First-principles data

| formula | symmetry | system | theory | remark | result |
|---|---|---|---|---|---|
| (110)-oriented ScHfCo₂ surface | P4/mmm, no. 123 | film thickness 4.4 Å | PBEsol+SOC | - | density of electronic states g(E) within roughly 0.2 eV on either side of the Fermi level 1.008 states/eV per atom; max. atomic spin moment ms 0.024 μB |
| Ca₈Rh | Fm3̄m, no. 225 | - | r²SCAN+SOC | doubtful | density of electronic states g(E) within roughly 0.2 eV on either side of the Fermi level 0.742 states/eV per atom |
| CaScZnGa | - | (110)-oriented film, around 7 angstroms thick, outermost calcium swapped out for barium | HSE06 | - | density of electronic states g(E) within roughly 0.2 eV on either side of the Fermi level 0.440 states/eV per atom |
| YPtZnAl₂ | I4mm, no. 107 | - | TM | - | density of electronic states g(E) within roughly 0.2 eV on either side of the Fermi level 0.503 states/eV per atom |
| (010)-oriented PdCo₃SiGe₃ surface | Cm, no. 8 | film thickness 5.4 Å | r2SCAN | - | density of electronic states g(E) within roughly 0.2 eV on either side of the Fermi level 0.586 states/eV per atom |
| (101)-oriented HfTa₄Si₃ surface | I4/mcm, no. 140 | film thickness 4.5 Å | HISS | - | density of electronic states g(E) within roughly 0.2 eV on either side of the Fermi level 0.357 states/eV per atom |
| PtNiS4 | P2/m | - | rev-vdW-DF2 | - | density of electronic states g(E) within roughly 0.2 eV on either side of the Fermi level 0.378 states/eV per atom |
| MgTiNi | P4/nmm, no. 129 | - | r2SCAN | - | density of electronic states g(E) within roughly 0.2 eV on either side of the Fermi level 0.815 states/eV per atom |
| CeRhPb | P-62m | - | HSE06 | - | density of electronic states g(E) within roughly 0.2 eV on either side of the Fermi level 0.618 states/eV per atom; spin polarization near the Fermi level -3.66 %; max. atomic spin moment ms 0.985 μB |
| (001)-oriented Zr₅Te₄ surface | I4/m, no. 87 | film thickness 5.7 Å | HSE06 | - | density of electronic states g(E) within roughly 0.2 eV on either side of the Fermi level 0.669 states/eV per atom |
| (100)-oriented Mg₂IrSi₂ surface | P4/mbm, no. 127 | film thickness 12.4 Å | HSE12s+SOC | - | density of electronic states g(E) within roughly 0.2 eV on either side of the Fermi level 0.330 states/eV per atom |
| VTi3C3N | R3m | - | LDA | - | density of electronic states g(E) within roughly 0.2 eV on either side of the Fermi level 0.344 states/eV per atom |